Simulation summary

formula & system & method & remark & result \\
\hline
surface-bound SiH$_3$I on IrSi (011) in the b < a < c axis setting, Si-terminated & - & optB88-vdW//rev-vdW-DF2 & the same calculation in rev-vdW-DF2 missed its lab check; some starts fell apart, so it may be short-lived & adsorption energy (negative if bound) -0.59 eV; formation energy (against SiH4(g), HI(g) and H2(g)) -1.26 eV \\
aniline adsorbed on W(110), with half a layer of O in threefold hollows (2×1) & molecular adsorbate, areal density 0.88 nm⁻² & rev-vdW-DF2 & not checked against measurements & adsorption energy (negative if bound) -1.19 eV \\
H$_2$O/α-quartz SiO$_2$(0001), geminal silanol density 9.7 nm⁻² & molecular adsorbate, areal density 0.70 nm⁻² & HSE06-D3//r2SCAN+rVV10 & the same calculation in r2SCAN+rVV10 missed its lab check & adsorption energy (negative if bound) -0.53 eV \\
AlMe2Cl adsorbed on Si(100)-(2×1), with one OH and one H on each dimer, and every OH on the same side of the row & molecular adsorbate, areal density 0.85 nm⁻² & RPA@PBEsol//r2SCAN+rVV10 & not checked against measurements; counts from the monomer, though the vapour can be largely dimers & adsorption energy (negative if bound) -1.42 eV \\
Zr(NMe2)4 adsorbed on bare monoclinic ZrO2(-111) & molecular adsorbate, areal density 0.75 nm⁻² & ωB97M-V//r2SCAN+rVV10 & not checked against measurements; at best metastable, as a reacted form is lower in r2SCAN+rVV10 & adsorption energy (negative if bound) -4.07 eV \\
SiMeCl3 adsorbed on amorphous HfO2 with 6.7 OH per nm² & coverage 0.84 per nm², intact & ωB97M-V//r2SCAN+rVV10 & not checked against measurements; one small patch, and a learned potential made the glass; at best metastable, as a reacted form is lower in r2SCAN+rVV10; a bond of the surface opens & adsorption energy (negative if bound) -1.20 eV \\
B$_2$H$_6$ adsorbate on β-phase Si$_3$N$_4$(0001) with 6.0 F and 6.0 NH per nm² & molecular adsorbate, areal density 0.67 nm⁻² & HSE06-D3//r2SCAN+rVV10 & not checked against measurements & adsorption energy (negative if bound) -0.31 eV \\
HF adsorbed on Mo(321) & - & rev-vdW-DF2 & this method missed its lab check & adsorption energy (negative if bound) -0.55 eV \\
Ga$_2$Cl$_6$ on hydroxylated α-Al$_2$O$_3$(0001) with 15.3 bridging OH per nm² & molecular adsorbate, areal density 0.73 nm⁻² & r2SCAN+rVV10 & not checked against measurements; partly dissociated, with a bond stretched by over 18%; at best metastable, as a reacted form is lower in r2SCAN+rVV10 & adsorption energy (negative if bound) -2.59 eV \\
CH$_3$NCH$_2$ on the Al-terminated (001) surface of θ-phase CuAl$_2$ & - & RPBE//rev-vdW-DF2 & the same calculation in rev-vdW-DF2 missed its lab check & adsorption energy (negative if bound) -1.57 eV; formation energy (against CH4(g), NH3(g) and H2(g)) 1.75 eV \\
MeSH adsorbed on Ru(0001), with a quarter layer of O in hcp hollows (2×2) & molecular adsorbate, areal density 0.99 nm⁻² & RPBE & not checked against measurements & adsorption energy (negative if bound) -0.68 eV \\
SiHCl$_3$/NH-terminated TiN(111), NH filling the next N layer & molecular adsorbate, areal density 1.08 nm⁻² & r2SCAN+rVV10 & not checked against measurements; an idealized termination & adsorption energy (negative if bound) -0.39 eV \\